First-principles data

With GGA-PBE, we obtain for the molybdenum nickel silicide MoNiSi4 [R-3m, #166] (at 2.5 GPa) (remark: doubtful) a density of states within about 0.2 eV of the Fermi level of 0.281 states/eV per atom. With GGA-PBEsol, we obtain for WMo3N4 [P2/m] (-0.5% uniaxial strain along [010]) a density of states within about 0.2 eV of the Fermi level of 0.445 states/eV per atom, an energy relative to the unstrained cell of 0.445 meV/atom and a uniaxial stress, positive in tension of -2.493 GPa.